DFT results

At the r²SCAN+D3(BJ) level, ZrSn2Se4Te2 [P3m1, trigonal] (+0.75% biaxial strain in the (0001) plane) shows an a-axis length of 3.916 Å, a c of 19.08 Å, a volumetric mass density of 5.895 g/cm^3, an avg. NN distance rNN of 2.766 Å, a minimum distance from Se to its nearest neighbors of 2.690 Å and a distance from selenium to the furthest atom in its first coordination sphere of 2.743 Å.